First-principles data

crystal & system & method & remark & isotropic ¹¹⁵In hyperfine coupling [MHz] & principal ¹¹⁵In hyperfine value (smallest in size) [MHz] & principal ¹¹⁵In hyperfine value (middle in size) [MHz] & principal ¹¹⁵In hyperfine value (largest in size) [MHz] \\
\hline
underdense amorphous InGaZnO$_{4}$ of density 5.24 g/cm³ & In atom (neighbours O at 2.07, 2.08, 2.16 and 2.18 Å; nearest metal In at 3.15 Å; 1.9 Å from the defect) at an O vacancy (charge +1; the missing O was bonded to 2 In and 1 Ga; nearest metals In at 1.9 Å, In at 2.0 Å, Ga at 2.1 Å, Ga at 2.9 Å and In at 3.5 Å) & DFT-r2SCAN & not checked against measurements; a learned potential made the glass; this method's Ga and In couplings were 30 to 70% too small in two measured radicals; the isotropic part lacks core polarization; this form is never the stable one in HSE06 & 1030 & 972 & 980 & 1138 \\